{"formula": "Sn4SeS5Te2", "sg": "#1", "case": "on the lattice of Pt4SeS5Te2", "xc": "LDA", "electronic DOS in a window of about ±0.4 eV centered on the Fermi energy [states/eV per atom]": 0.241}